Computed values

low-density amorphous InGaZnO₄ (5.24 g/cm³), 10 O atoms (those within 4 Å of the defect) at an O vacancy (charge +2; the missing O was bonded to 1 In and 3 Zn; nearest metals In at 2.2 Å, Zn at 2.3 Å, Zn at 2.4 Å, Zn at 2.5 Å and Ga at 3.6 Å) | r2SCAN (remark: not checked against measurements; a learned potential made the glass; includes a lasting rearrangement of the glass; without the cell's charged background, about 0.2 eV higher per unit of positive charge) | initial-state ⟨E_B(defect) − E_B(no defect)⟩ for the O 1s level of the same atoms: 0.26 eV